DFT results

* iridium (Fm-3m, No. 225), exchange of a solute Ge atom with a neighboring Ir vacancy, 2.72 Å jump with fractional vector 0, 0.5, 0.5: RPBE (remark: not checked against measurements) forward hop barrier 0.16 eV
* gold (Fm-3m, No. 225), exchange of a solute Sb atom with a neighboring Au vacancy, 2.92 Å jump with fractional vector 0, 0.5, 0.5: PBEsol (remark: not checked against measurements) forward hop barrier 0.52 eV
* rhodium (Fm-3m, No. 225), exchange of a solute Mg atom with a neighboring Rh vacancy, 2.69 Å jump with fractional vector 0, 0.5, 0.5: r2SCAN (remark: not checked against measurements) forward hop barrier 0.58 eV
* tungsten disilicide (I4/mmm, No. 139), hop of a host W atom into an adjacent W vacancy, 3.21 Å jump with fractional vector 0, -1, 0: RPBE (remark: not checked against measurements) forward hop barrier 6.54 eV
* Mo5Si3 (I4/mcm), jump of one host Si atom into a neighboring Si vacancy, 3.33 Å jump with fractional vector 0.17, -0.17, -0.5, from the 8h Si site to an equivalent one: PBEsol (remark: not checked against measurements) forward hop barrier 3.02 eV
* copper (Fm-3m, No. 225), exchange of a solute Ta atom with a neighboring Cu vacancy, 2.53 Å jump with fractional vector 0, 0.5, 0.5: PBEsol (remark: not checked against measurements; may depend on the cell's size) forward hop barrier 0.54 eV
* molybdenum (Im-3m, No. 229), exchange of a solute Zn atom with a neighboring Mo vacancy, 2.73 Å jump with fractional vector 0.5, 0.5, 0.5: r2SCAN (remark: not checked against measurements) forward hop barrier 0.52 eV
* Pt2Al3 (P-3m1), jump of one host Al atom into a neighboring Al vacancy, 2.87 Å jump with fractional vector 0.33, 0.67, -0.29, from the 2d Al site to an equivalent one: r2SCAN (remark: not checked against measurements) forward hop barrier 0.81 eV
* zirconium trialuminide (I4/mmm, No. 139), hop of a host Zr atom into an adjacent Zr vacancy, 4.09 Å jump with fractional vector 0, 0, -0.24, D023 structure: RPBE (remark: not checked against measurements; may depend on the cell's size; the crystal distorts easily, so it may depend on the cell; another atom leaves its site on the way) forward hop barrier 5.63 eV
* zirconium disilicide (Cmcm, No. 63), hop of a host Si atom into an adjacent Si vacancy, 3.47 Å jump with fractional vector 0, 0.2, -0.5, from the 4c Si site whose nearest neighbor is Si at 2.39 Å to the 4c Si site whose nearest neighbor is Si at 2.60 Å: RPBE (remark: not checked against measurements) forward hop barrier 1.16 eV, reverse migration barrier 1.56 eV
* niobium (Im-3m, No. 229), exchange of a solute Si atom with a neighboring Nb vacancy, 2.86 Å jump with fractional vector 0.5, 0.5, 0.5: RPBE (remark: not checked against measurements) forward hop barrier 0.66 eV
* ruthenium (P6_3/mmc, No. 194), exchange of a solute Zr atom with a neighboring Ru vacancy, 2.7 Å jump with fractional vector 1, 1, 0: RPBE (remark: not checked against measurements) forward hop barrier 0.83 eV